At the G0W0 from r2SCAN level, CdI2-type iridium ditelluride shows a lifetime of electrons at 2 eV by G0W0 of 14.4 fs, an inelastic mean free path of electrons at 2 eV by G0W0 of 8.2 nm, an inelastic mean free path of electrons at 5 eV by G0W0 of 2.3 nm, a lifetime of holes at 2 eV by G0W0 of 3.8 fs and an inelastic mean free path of holes at 2 eV by G0W0 of 1.12 nm.
At the G0W0 from r2SCAN level, Cu<sub>5</sub>GeP (space group No. 123) shows a lifetime of electrons at 2 eV by G0W0 of 17.2 fs, an inelastic mean free path of electrons at 2 eV by G0W0 of 11.6 nm, an inelastic mean free path of electrons at 5 eV by G0W0 of 2.8 nm, a lifetime of holes at 2 eV by G0W0 of 12.7 fs and an inelastic mean free path of holes at 2 eV by G0W0 of 4.1 nm.
According to G0W0 from r2SCAN, Ti<sub>3</sub>SiN<sub>2</sub> (space group No. 194) has a lifetime of electrons at 2 eV by G0W0 of 3.8 fs, an inelastic mean free path of electrons at 2 eV by G0W0 of 0.79 nm, an inelastic mean free path of electrons at 5 eV by G0W0 of 0.3 nm, a lifetime of holes at 2 eV by G0W0 of 6.0 fs and an inelastic mean free path of holes at 2 eV by G0W0 of 3.1 nm.
At the G0W0 from r2SCAN level, L12 AgAu<sub>3</sub> (space group No. 221) shows a lifetime of electrons at 2 eV by G0W0 of 16.6 fs, an inelastic mean free path of electrons at 2 eV by G0W0 of 25.6 nm, an inelastic mean free path of electrons at 5 eV by G0W0 of 4.8 nm, a lifetime of holes at 2 eV by G0W0 of 29.7 fs and an inelastic mean free path of holes at 2 eV by G0W0 of 12.8 nm.
According to G0W0 from r2SCAN, Sc<sub>2</sub>ZnN (space group No. 63) has a lifetime of electrons at 2 eV by G0W0 of 3.7 fs, an inelastic mean free path of electrons at 2 eV by G0W0 of 1.0 nm, an inelastic mean free path of electrons at 5 eV by G0W0 of 0.2 nm, a lifetime of holes at 2 eV by G0W0 of 2.4 fs and an inelastic mean free path of holes at 2 eV by G0W0 of 1.2 nm.
According to G0W0 from r2SCAN, SrAg8Al4 (space group I4/mmm) has a lifetime of electrons at 2 eV by G0W0 of 10.9 fs, an inelastic mean free path of electrons at 2 eV by G0W0 of 8.1 nm, an inelastic mean free path of electrons at 5 eV by G0W0 of 1.9 nm, a lifetime of holes at 2 eV by G0W0 of 7.3 fs and an inelastic mean free path of holes at 2 eV by G0W0 of 5.5 nm.
According to G0W0 from r2SCAN, PdAu4In2 (space group I4/mmm) (start: r²SCAN) has a lifetime of electrons at 2 eV by G0W0 of 14.4 fs, an inelastic mean free path of electrons at 2 eV by G0W0 of 14.8 nm, a lifetime of holes at 2 eV by G0W0 of 17.4 fs, an inelastic mean free path of holes at 2 eV by G0W0 of 6.7 nm and an inelastic mean free path of electrons at 5 eV by G0W0 of 3.9 nm.
At the G0W0 from r2SCAN level, NaAg8Al4 (space group I4/mmm) shows a lifetime of electrons at 2 eV by G0W0 of 13.6 fs, an inelastic mean free path of electrons at 2 eV by G0W0 of 9.6 nm, an inelastic mean free path of electrons at 5 eV by G0W0 of 3.0 nm, a lifetime of holes at 2 eV by G0W0 of 8.7 fs and an inelastic mean free path of holes at 2 eV by G0W0 of 6.7 nm.
At the G0W0 from r2SCAN level, Ca<sub>4</sub>GaSn<sub>3</sub> (space group No. 25) shows a lifetime of electrons at 2 eV by G0W0 of 5.3 fs, an inelastic mean free path of electrons at 2 eV by G0W0 of 2.3 nm, an inelastic mean free path of electrons at 5 eV by G0W0 of 0.4 nm, a lifetime of holes at 2 eV by G0W0 of 3.5 fs and an inelastic mean free path of holes at 2 eV by G0W0 of 1.3 nm.
At the G0W0 from r2SCAN level, Ti<sub>2</sub>Ga<sub>3</sub> (space group No. 83) shows a lifetime of electrons at 2 eV by G0W0 of 5.01 fs, an inelastic mean free path of electrons at 2 eV by G0W0 of 1.1 nm, an inelastic mean free path of electrons at 5 eV by G0W0 of 0.6 nm, a lifetime of holes at 2 eV by G0W0 of 5.5 fs and an inelastic mean free path of holes at 2 eV by G0W0 of 2.1 nm.
At the G0W0 from r2SCAN level, NaMgAu (space group Pnma) (start: r²SCAN) shows a lifetime of electrons at 2 eV by G0W0 of 4.2 fs, an inelastic mean free path of electrons at 2 eV by G0W0 of 2.8 nm, a lifetime of holes at 2 eV by G0W0 of 4.0 fs, an inelastic mean free path of holes at 2 eV by G0W0 of 2.0 nm and an inelastic mean free path of electrons at 5 eV by G0W0 of 0.91 nm.
At the G0W0 from r2SCAN level, CaCu<sub>4</sub>In (space group No. 216) shows a lifetime of electrons at 2 eV by G0W0 of 19.4 fs, an inelastic mean free path of electrons at 2 eV by G0W0 of 9.1 nm, an inelastic mean free path of electrons at 5 eV by G0W0 of 1.9 nm, a lifetime of holes at 2 eV by G0W0 of 10.7 fs and an inelastic mean free path of holes at 2 eV by G0W0 of 1.3 nm.
At the G0W0 from r2SCAN level, Li<sub>6</sub>TlSn<sub>3</sub> (space group No. 11) shows a lifetime of electrons at 2 eV by G0W0 of 8.4 fs, an inelastic mean free path of electrons at 2 eV by G0W0 of 5.0 nm, an inelastic mean free path of electrons at 5 eV by G0W0 of 1.1 nm, a lifetime of holes at 2 eV by G0W0 of 4.9 fs and an inelastic mean free path of holes at 2 eV by G0W0 of 2.1 nm.
According to G0W0 from r2SCAN, tungsten digermanide (space group No. 180) has a lifetime of electrons at 2 eV by G0W0 of 10.6 fs, an inelastic mean free path of electrons at 2 eV by G0W0 of 3.2 nm, an inelastic mean free path of electrons at 5 eV by G0W0 of 1.4 nm, a lifetime of holes at 2 eV by G0W0 of 12.4 fs and an inelastic mean free path of holes at 2 eV by G0W0 of 6.9 nm.
According to G0W0 from r2SCAN, Sc<sub>2</sub>CSb (space group No. 194) has a lifetime of electrons at 2 eV by G0W0 of 7.1 fs, an inelastic mean free path of electrons at 2 eV by G0W0 of 2.0 nm, an inelastic mean free path of electrons at 5 eV by G0W0 of 0.4 nm, a lifetime of holes at 2 eV by G0W0 of 15.7 fs and an inelastic mean free path of holes at 2 eV by G0W0 of 3.9 nm.
At the G0W0 from r2SCAN level, CaAl2Si2 (space group P-3m1) shows a lifetime of electrons at 2 eV by G0W0 of 13.1 fs, an inelastic mean free path of electrons at 2 eV by G0W0 of 8.3 nm, an inelastic mean free path of electrons at 5 eV by G0W0 of 2.03 nm, a lifetime of holes at 2 eV by G0W0 of 8.7 fs and an inelastic mean free path of holes at 2 eV by G0W0 of 5.0 nm.